Computed values

Formula & Space group & Case & Functional & Result \\
\hline
orthorhombic La$_{2}$Cu$_{2}$O$_{5}$ & No. 55 & Zn-on-Cu substitution, 1 in 8 & GGA-PBEsol & DOS near E$_{F}$ (about ±0.4 eV) 0.232 states/eV per atom \\
cubic Ti$_{6}$PtAu & No. 200 & Pd-on-Au substitution, 1 in 4 & r2SCAN+SOC & DOS near E$_{F}$ (about ±0.4 eV) 1.116 states/eV per atom \\
trigonal Ti$_{3}$MoRh$_{2}$ & No. 164 & Ag-on-Rh substitution (next to 8 Ti), 1 in 12 & r2SCAN+SOC & DOS near E$_{F}$ (about ±0.4 eV) 0.549 states/eV per atom \\
Ta$_{4}$AlC$_{3}$ MAX phase & - & Mg-on-Ta substitution (6-fold site), 4.17% Mg & GGA-PBEsol & DOS near E$_{F}$ (about ±0.4 eV) 0.245 states/eV per atom \\
trigonal Ti$_{7}$BiGa$_{4}$N$_{4}$ & No. 164 & far pair & r2SCAN+SOC & DOS near E$_{F}$ (about ±0.4 eV) 0.441 states/eV per atom; defect pairing energy (negative when pairing is favourable) 0.093 eV \\
tetragonal Zr$_{2}$PdGe$_{2}$ & No. 127 & neutral B at an interstitial site, 30-atom cell & BEEF-vdW & DOS near E$_{F}$ (about ±0.4 eV) 0.422 states/eV per atom \\
Ti6Ru5Ir & Immm & Hf substituting for Ti (next to 2 Ir and 6 Ru), 1 in 12 & r2SCAN+rVV10 & DOS near E$_{F}$ (about ±0.4 eV) 0.441 states/eV per atom \\
tetragonal LaCu$_{2}$GaGe & No. 107 & Sn-on-Ga substitution, 1 in 5 & r2SCAN+SOC & DOS near E$_{F}$ (about ±0.4 eV) 0.354 states/eV per atom \\